Computed values

Within r²SCAN+rVV10, a free-standing (101) film of 6 cation layers cut from tetragonal (P42/nmc) ZrO2 (indexed on a 3.6 × 3.6 × 5.2 Å cell, with 2 H2O taken up on each face, doped with 2 La for Zr and 1 O vacancy per 45 Å² cell, dopants in the second cation layer) (remark: not checked against measurements; includes a lasting rearrangement of the host; sensitive to the arrangement of H) is found to have a ΔE_vac(doped) − ΔE_vac(undoped) with ΔE_vac taken as dopant-side face minus far face of -0.70 eV.

a Pca2_1 Hf0.5Zr0.5O2 (111) slab in vacuum (6 cation layers) (polar axis c, Hf and Zr in alternate planes, 1×2 cell, with 2 × (OH⁻ added on the positive face and H⁺ added on the negative face), doped with 2 La for Hf and 1 O vacancy per 91 Å² cell, dopants in the outermost cation layer at the polarization's positive face) was studied in r²SCAN on r²SCAN+rVV10 geometries (remark: not checked against measurements; includes a lasting rearrangement of the host; sensitive to the arrangement of H), where its Δ[E_vac(+P face) − E_vac(−P face)] on doping equals -0.44 eV.